{"compound": "alpha-cristobalite GeO2", "space_group": "P41212", "system": "H substituting for O, 1 in 16", "method": "GGA-PBEsol", "net spin moment of the cell [μB]": 1, "largest spin moment on one atom [μB]": 0.102}
{"compound": "orthorhombic ordered MnP0.5As0.5", "space_group": "Pmn2_1", "system": "neutral P antisite on the Mn site (PMn) (site 2 of 2), 32-atom host supercell, chemical potentials taken from the elemental phases", "method": "r²SCAN", "remark": "doubtful: it includes the strain energy of another functional's geometry", "formation energy [eV]": 3.81}
{"compound": "triclinic As3Be2GePSi", "space_group": "P1", "method": "r²SCAN", "mean distance from As to its 4 nearest neighbours [Å]": 2.325}
{"compound": "rhombohedral AgF2Ni", "space_group": "R-3m", "method": "GGA-PBEsol", "mean Fermi velocity [10⁵ m/s]": 2.668, "largest spin moment on one atom [μB]": 1.605}
{"compound": "monoclinic Au6Ga2Sr", "space_group": "C2/m", "system": "neutral Sr vacancy defect (VSr), 36-atom supercell", "method": "r2SCAN-L", "density of states within about 0.4 eV of the Fermi level [states/eV per atom]": 0.338}
{"compound": "rhombohedral BrCuO2Sr2 (11-20) surface", "space_group": "R-3m", "system": "4.0-Å-thick slab", "method": "GGA-PBEsol", "surface energy [J/m2]": 0.60}
{"compound": "monoclinic BrCoTe", "space_group": "Cm", "system": "I-on-Te substitution (ITe), substituted fraction x = 1/12", "method": "r2SCAN+rVV10", "calculated gap between filled and empty levels [eV]": 0.157}
{"compound": "hP16-WB3", "space_group": "P63/mmc", "system": "neutral B vacancy, 48-atom cell", "method": "AM05", "density of states within about 0.4 eV of the Fermi level [states/eV per atom]": 0.137}
{"compound": "trigonal Ca9In3N2", "space_group": "P-3m1", "system": "neutral N vacancy defect (VN), 28-atom supercell", "method": "r2SCAN+rVV10", "density of states within about 0.4 eV of the Fermi level [states/eV per atom]": 0.780}
{"compound": "ScCuGa2", "space_group": "Cmcm", "system": "(010) surface, 9.6 Å film", "method": "r²SCAN", "density of states within about 0.2 eV of the Fermi level [states/eV per atom]": 0.473}
{"compound": "cubic AlMnNiRh (110) surface", "space_group": "F-43m", "system": "6.2-Å-thick slab", "method": "TM", "work function [eV]": 4.70}
{"compound": "orthorhombic Al4Bi2O9", "space_group": "Pbam", "system": "Cr-on-Bi substitution (CrBi), substituted fraction x = 1/4", "method": "PBEsol+DMFT", "largest lasting moment of a d shell in the paramagnet [μB]": 2.935, "largest instantaneous moment of a d shell [μB]": 3.067}
{"compound": "tetragonal Al3Co2Pd (110) surface", "space_group": "P4/mmm", "system": "7.9-Å-thick slab", "method": "r²SCAN", "mean distance to the nearest neighbour [Å]": 2.469, "distance between the film's outermost nuclei [Å]": 6.143, "shortest distance between two atoms [Å]": 2.403}
{"compound": "CdZnGe2As4", "space_group": "I-4", "method": "SCAN", "remark": "doubtful: it includes the strain energy of another functional's geometry", "formation energy [eV/atom]": -0.15}
{"compound": "orthorhombic AgCa6Pd5", "space_group": "Cmmm", "method": "HSE12s", "density of states within about 0.4 eV of the Fermi level [states/eV per atom]": 0.295}
{"compound": "YSc2Zn", "space_group": "P4mm", "method": "HSE", "density of states within about 0.4 eV of the Fermi level [states/eV per atom]": 0.985}
{"compound": "monoclinic CdCu2GeSTe3", "space_group": "Cm", "method": "GGA-PBEsol", "volume [Å³/atom]": 25.5}
{"compound": "monoclinic Ag2CdSe4Sn", "space_group": "Pm", "method": "vdW-DF2", "calculated gap between filled and empty levels [eV]": 0.000}
{"compound": "orthorhombic MgScZr2 (110) surface", "space_group": "Pmm2", "system": "7.7-Å-thick slab", "method": "HSE", "calculated band gap [eV]": 0.00}
{"compound": "TiNb2V", "space_group": "F-43m", "system": "(110) surface, 9.0 Å film", "method": "r²SCAN", "surface energy [J/m2]": 1.83}
{"compound": "orthorhombic Bi2Ti (100) surface", "space_group": "Fddd", "system": "4.3-Å-thick slab", "method": "r²SCAN", "work function [eV]": 4.41}
{"compound": "FeAuSb4", "space_group": "P2/m", "method": "MS-PBEl", "density of states within about 0.2 eV of the Fermi level [states/eV per atom]": 0.402}
{"compound": "Ge2I6Sr", "system": "neutral I vacancy defect (VI) (next to 1 Ge and 2 Sr) in a sheet, 27-atom supercell", "method": "GAM", "remark": "doubtful", "electron affinity [eV]": 3.82}
{"compound": "stannite Cu2HgSnTe4", "system": "Cd-on-Cu substitution (CdCu), substituted fraction x = 1/8", "method": "r²SCAN", "lattice constant a [Å]": 6.322, "lattice constant c [Å]": 12.46, "mean distance from the doped site to its 4 nearest neighbours [Å]": 2.827, "change in volume per atom [%]": 2.780}